Calculated properties

Formula; Space group; Method; net magnetization [μB/atom]
Ba5 O1 S4; I4, no. 79; r²SCAN+rVV10; 0.0
Ag3 Au4; Immm, no. 71; r2SCAN; 0.0
Ca3Ga3SbSi2O14; P321; r2SCAN; 0.0
Ni3 Si1 Ti2; P63/mmc, no. 194; r2SCAN; 0.3
Sc1 Sr1 Te4 Y1; Pnma, no. 62; HSE06+D3; 0.0
Sb1 Sn1 Ti1; Fddd, no. 70; r²SCAN+rVV10; 0.0
La1 N2 P1; C2/c, no. 15; r2SCAN; 0.0
Ba3 O4 P2 Se4; P-1, no. 2; r²SCAN+rVV10; 0.0
La4Sb3; I-43d; PBEsol; 0.0
Cs1 O6 Ta1 W1; Imma, no. 74; r2SCAN; 0.0
CsCu2VSe4; Ama2; r²SCANh; 0.0
Au1 Ga2 Zr1; P4/mmm, no. 123; r²SCAN+rVV10; 0.0
alpha-PbO2-type titanium dioxide; -; r²SCAN+rVV10; 0.0
Ag1 As1 S1; Pnma, no. 62; r²SCAN+rVV10; 0.0
As1 S2; P21, no. 4; r²SCAN+rVV10; 0.0
petzite Ag3AuTe2; -; r²SCAN+rVV10; 0.0